Calculated properties

Q: What does r²SCAN+rVV10 give for polar orthorhombic (Pca21) Hf0.25Zr0.75O2 with Ca on 3.12% of the cation sites and compensating vacancies on 1.56% of the O sites (stress-free, one quasi-random Zr24Hf7CaO63 cell, uniform polarization reversal with the polar and spacer layers swapping roles)?
A: The V/N_cation at the transition state is 33.95 Å^3 and the calculated band gap (at the transition state) is 4.20 eV.

Task: estimate the r²SCAN on r²SCAN+rVV10 geometries result for a surface Al atom (bonded to F and 3 N; 1.7 Å below the adsorbate-free surface's top heavy atom; one of 3 alike) beside intact adsorbed aniline on (0001) surface of AlN with three fluorine atoms for every four outermost aluminum atoms (surface coverage 1.00 nm⁻²) (remark: the slab has an unscreened polarization field; a bond of the surface opens).
Answer: ground-state Bader charge of Al 2.43 e, net Bader charge of the core-ionized aluminum atom, core-hole charge included 2.78 e and peak-to-peak variation of the initial-state aluminum 2p3/2 shift among like atoms 0.14 eV

Q: What does ωB97M-V/C-PCM//B3LYP-D4 give for aqueous-phase scission of the molybdenum–oxygen bond in MoO2(OH)-OMoO2OH (a molecular model for MoO3) by H2SO4 (pathway with the new ligand coordinating to the metal first, 3 additional explicit waters, preformed etchant complex at 1 mol/L) (remark: this method missed its lab check; the change with temperature is unreliable; the metal has fewer neighbors than in many solids, so may react far more easily than its film; the metal may hold too few waters; ωB97M-V's barriers on metals are below measured ones; forms with a further bridge, which can be much lower, were left out)?
A: The lg(k/s⁻¹) per bond from Eyring theory at 80 °C and c(preassociated etchant) = 1 mol/L is 5.3 and the lg(k/s⁻¹) per bond from Eyring theory at 160 °C and c(preassociated etchant) = 1 mol/L is 6.7.

Task: estimate the HSE06 hybrid DFT result for substitutional Zr on the Ga site in zinc-blende gallium phosphide (most stable configuration of each charge state) (remark: not checked against measurements).
Answer: transition level ε(1+/0) measured from the VBM 1.30 eV, linear pressure coefficient of ε(+1/0) − E_VBM -5 meV/GPa and pressure coefficient of the depth of the (+1/0) charge transition level below the conduction band edge -15 meV/GPa

Q: What does r²SCAN ΔSCF on r²SCAN+rVV10 geometries give for an N atom (bonded to 2 C and Hf, and to Hf of the surface; N-C 1.47 to 1.48 Å, N-Hf 2.52 Å, N-surface Hf 2.18 Å) of intact adsorbed HfCp(NMe2)3 on clean (001)-oriented monoclinic HfO2 surface (surface coverage 0.95 nm⁻²) (remark: its lab check passed, but had no case like this; the surface is metastable, as it has a lower form; partly dissociated, with a bond stretched by over 18%; a bond of the surface opens)?
A: The N 1s core-level binding energy (CLBE, from the surface's pre-adsorption vacuum level, aligned to one measured peak) is 403.59 eV.

Q: What does HSE06 hybrid DFT give for polar orthorhombic (Pca21) Hf0.5Zr0.5O2 with Sc on 6.25% of the cation sites and H on 3.12% of the anion sites (fully relaxed, one Hf15Zr15Sc2O62H2 special quasirandom structure (SQS), single-domain, x_1 along the long axis and x_3 along P, with P referenced to fluorite) (remark: not checked against measurements)?
A: The piezoelectric charge coefficient (d33) is -1.3 pm/V, the piezoelectric charge coefficient (d31) is -3.7 pm/V, the piezoelectric charge coefficient (d32) is -2.1 pm/V, the piezoelectric charge coefficient (d15) is -3.5 pm/V, the piezoelectric charge coefficient (d24) is 5.6 pm/V and the effective thin-film piezoelectric constant d33,f, clamped in plane, along c is -2.94 pm/V.

Task: estimate the ωB97M-V//ωB97X-D3(BJ) result for the gas-phase oxidative addition MoI4 + N2H4 → Mo(NH2)2I4 (remark: this method missed its lab check on activation energies; a lower saddle may exist).
Answer: ΔHTS (T = 298 K, triplet, step 1/2, rel. to separated reactants) -67.2 kJ/mol

Q: What does LDA on r²SCAN+rVV10 geometries give for a zero-bias junction of w-Al0.86B0.14N(0001) with Ti-terminated TiN(111) on both sides (8 cation monolayers, zigzag-chain minority-cation order, rs-TiN epitaxially strained to the film, single-domain state) (remark: the same calculation in r2SCAN+rVV10 missed its lab check; an interface reacted; includes any change in the interface's bonding)?
A: The electron barrier change ΔΦn upon polarization switching (away from the electrode minus toward it) is -0.38 eV.

Task: estimate the HSE06 ΔSCF on r²SCAN+rVV10 geometries result for a C atom (in C2H6Ga; bonded to 3 H and Ga; one of 2 alike) of the adsorbed product of the step GaMe3 → GaMe2* + Me* on clean wurtzite ZnO(10-10) (surface coverage 0.75 nm⁻²) (remark: not checked against measurements; the product may have lower forms).
Answer: C 1s binding energy shift with respect to C bound to 3 H and one Ga in gaseous trimethylgallium -0.67 eV

Task: estimate the r²SCAN molecular dynamics result for the recoil ejection of F from the surface of reconstructed amorphous SiO2 with free OH after addition of HF at 0.7 per nm² (individual trajectory of fluorine recoiling perpendicularly outward from the very top of the slab, initial kinetic energy 8.694 eV, 1 F–Si bond to the surface, 0 K, 1.45 nm² cell) (remark: a learned potential made the glass).
Answer: fluorine height increase Δh at 5.97 fs 0.53 Å, fluorine height increase Δh at 13.03 fs 1.06 Å, fluorine height increase Δh at 21.64 fs 1.58 Å, fluorine height increase Δh at 30.64 fs 2.02 Å, fluorine height increase Δh at 42.64 fs 2.54 Å and fluorine height increase Δh at 54.64 fs 3.01 Å

Q: What does r2SCAN meta-GGA give for the 11 O atoms (those within 4 Å of the defect) at interstitial H (charge -1; as H on metal; nearest metals In at 1.8 Å, In at 2.2 Å, Zn at 2.4 Å, Ga at 3.1 Å and Ga at 3.3 Å) in amorphous-phase InGaZnO4 (remark: not checked against measurements; a learned potential made the glass; usually not the lowest form at this charge; includes a lasting rearrangement of the glass; without the cell's charged background, about 0.2 eV higher per unit of positive charge)?
A: The mean initial-state ΔEB(O 1s) relative to the same atoms with no defect is -0.14 eV.

Q: What does optB88-vdW//rev-vdW-DF2 give for IrCl(CO)3 on Al/Ir-terminated IrAl(110) with 3.9 preadsorbed C2H5 per nm² (in-plane cell area 1.02 nm²) (remark: the same calculation in rev-vdW-DF2 missed its lab check on clean surfaces)?
A: The adsorption energy (negative values indicate binding) is -2.73 eV.

Task: estimate the transition-state theory on RPBE with PBEsol's prefactor result for a single Pt adatom at a B step (with a triangular microfacet) of Hf(0001) (remark: the same calculation in r2SCAN+rVV10 missed its lab check on barriers; the prefactor is assumed, and may be tenfold off).
Answer: interlayer mass-transport rate per path, exchange mechanism, downward, at 25 °C 0.0080 s⁻¹, interlayer mass-transport rate per path, exchange mechanism, downward, at 100 °C 6.3 s⁻¹, interlayer mass-transport rate per path, exchange mechanism, downward, at 250 °C 12000 s⁻¹ and interlayer mass-transport rate per path, exchange mechanism, downward, at 400 °C 840000 s⁻¹

Task: estimate the HSE06 hybrid DFT result for substitutional Mg on the Ge site in alpha-quartz germania (P3121) (total magnetic moment 1 μB for q = +1 and 0 μB for q = 0) (remark: it has rearranged away from the named sites; the same atoms are lower as another defect).
Answer: generalized coordinate change ΔQ, charge states +1/0 3.05 amu^½ Å and peak atomic displacement for the +1/0 charge-state pair 0.29 Å

Task: estimate the r2SCAN meta-GGA result for substitutional N on an O site near the amorphous Al2O3/amorphous InGaZn4O7 interface (1.0 Å deep in the a-InGaZn4O7 layer measured from interface 1, bonded to 1 Al, 2 Ga and 1 Zn) (remark: one site in one model; shallow levels aren't counted; includes a wider rearrangement of the stack).
Answer: lowest-formation-energy charge state with the Fermi level at the valence band edge of amorphous InGaZn4O7 3 e and equilibrium charge state at EF = EC in a-InGaZn4O7 -1 e

Task: estimate the r²SCAN with HSE06 band edges result for substitutional Au on the Sc site in monoclinic ordered Sc0.125Al0.875N (Cm) (chemically ordered alloy) (remark: spin-orbit coupling matters here, and is left out; less sure for a partly filled d or f shell; the host's gap may be too narrow).
Answer: transition level ε(1+/0) measured from the VBM 1.68 eV, transition level ε(1+/0) measured down from the CBM 3.67 eV, transition level ε(0/1−) measured from the VBM 2.46 eV, transition level ε(0/1−) measured down from the CBM 2.89 eV, transition level ε(1−/2−) measured from the VBM 3.03 eV and transition level ε(1−/2−) measured down from the CBM 2.31 eV

Q: What does r²SCAN + a Boltzmann size-effect model give for orthorhombic molybdenum cobalt boride MoCo2B4 (Immm) ((101) single crystal, transport along [010], fully diffuse surface scattering (p = 0)) (remark: not checked against measurements; its bulk resistivity comes from a calculation that missed its lab check)?
A: The 295 K resistivity of a square nanowire, 5 nm × 5 nm cross-section is 26.2 micro-ohm cm, the 295 K resistivity of a square nanowire, 10 nm × 10 nm cross-section is 17.6 micro-ohm cm and the 295 K resistivity of a square nanowire, 20 nm × 20 nm cross-section is 13.2 micro-ohm cm.

Task: estimate the r²SCAN-D4/SMD//B3LYP-D4 result for Si–Si bond cleavage by aqueous NH2O⁻ at the (111)-like Si(OH)-Si corner site of the H-terminated Si10 cage cluster (associative pathway, 3 additional explicit waters, etchant concentration 1 mol/L) (remark: this method missed its lab check).
Answer: Gibbs free energy of the reactant complex relative to the separated reactants at 25 °C -28.8 kJ/mol, Gibbs free energy of the first transition state (Si-O bond formation and H transfer) relative to the separated reactants at 25 °C 6.1 kJ/mol, G(first intermediate, adduct) − G(separated reactants) at 25 °C -7.3 kJ/mol, ΔG of the second intermediate vs. separated reactants (bond broken, new group bound to the center, 25 °C) -0.5 kJ/mol, ΔG(TS3, H transfer) vs. separated reactants at 25 °C 6.6 kJ/mol and ΔGPC relative to isolated reactants (T = 25 °C) -74.2 kJ/mol

Task: estimate the r2SCAN meta-GGA result for a Ga atom (bonded to 4 O; 3.67 Å from the defect) at an O vacancy (charge +2; the missing O was bonded to 3 Ga; nearest metals Ga at 2.1 Å, Ga at 2.1 Å, Ga at 2.2 Å, Ga at 3.1 Å and Ga at 3.1 Å) in amorphous-phase Ga2O3 (remark: not checked against measurements; a learned potential made the glass; without the cell's charged background, about 0.2 eV higher per unit of positive charge; with the core hole its sign may differ).
Answer: initial-state Ga 1s core-level binding energy shift relative to the Ga average in the defect-free film 0.22 eV and initial-state ΔBE(Ga 1s) vs. the same atom without the defect 0.26 eV

Task: estimate the LAK on r²SCAN geometries result for an O atom (bonded to 2 Ga and 1 Zn; 2.63 Å from the defect) at an O vacancy holding two H (charge 0; as two H on metals; the missing O was bonded to 3 Ga; nearest metals Ga at 1.7 Å, Ga at 1.9 Å, Ga at 2.1 Å, Zn at 2.9 Å and Ga at 3.0 Å) in Ga-Zn-O in the amorphous phase (Ga:Zn at. ratio 5:1) (remark: such values missed their lab check; a learned potential made the glass).
Answer: ¹⁷O C_Q 5.30 MHz

Q: What does PBEsol on HSE06 geometries give for interstitial Co in diamond cubic Si (Fd-3m) (charge 0, spin 1/2, about D3d symmetry, nucleus: Si with 4 Si at 2.36 Å, 5.9 Å from the atom with the most spin, mean of 12 alike) (remark: not HSE06's ground state; another electronic state than HSE06's; not a gapped ground state in this method; the isotropic part lacks core polarization)?
A: The A_iso(²⁹Si) is -0.89 MHz and the axial component b of the ²⁹Si hyperfine tensor (A∥ = a + 2b) is -0.66 MHz.

Q: What does PBEsol on HSE06 geometries give for substitutional Nb on the Zr site in monoclinic zirconium dioxide (charge 0, spin 1/2, about C1 symmetry, nucleus: Zr with 7 O at 2.05 to 2.28 Å, 3.43 Å from the atom with the most spin) (remark: hardly checked against measurements for such a metal; the isotropic part lacks core polarization)?
A: The b(⁹¹Zr) (axial hf coupling, A∥ = a + 2b) is -0.69 MHz.

Q: What does LAK on r²SCAN geometries give for BAs (space group F-43m) doped with Si to 1.1×10²¹ cm⁻³ (3.12% substitution of B) (regularly spaced neutral dopants, constrained to the pristine r2SCAN cell, no SO coupling) (remark: not checked against measurements)?
A: The εF − εc is 0.283 eV.

Task: estimate the r2SCAN meta-GGA result for an O atom (bonded to 1 In, 1 Ga and 1 Zn; 3.76 Å from the defect) at an O vacancy holding one H (charge -1; as H on metal; the missing O was bonded to 3 In and 1 Zn; nearest metals In at 1.8 Å, In at 2.1 Å, Zn at 2.2 Å, In at 2.3 Å and Ga at 3.2 Å) in In-Ga-Zn oxide (amorphous, 2:1:1 metal atomic ratio) (remark: not checked against measurements; a learned potential made the glass; it may ionize in a larger cell; metals trap two of the electrons, and in HSE06 such forms are almost never as stable as charge +1; without the cell's charged background, about 0.2 eV higher per unit of positive charge; with the core hole its sign may differ).
Answer: initial-state O 1s core-level binding energy shift relative to the O average in the defect-free film -0.40 eV and initial-state ΔBE(O 1s) vs. the same atom without the defect -0.06 eV